## AgFeS2 (I-42d)
HSE06 with independent particles results
electronic contribution to the relative permittivity from HSE06 bands at the independent-particle level: 7.51
absorption coefficient α at λ = 248 nm from the HSE06 band structure: 39.61 per μm

## HgZn2Te3 (mercury zinc telluride) (Cc, #9)
HSE06 with independent particles results
electronic contribution to the relative permittivity from HSE06 bands at the independent-particle level: 7.93
absorption coefficient α at λ = 248 nm from the HSE06 band structure: 89.28 per μm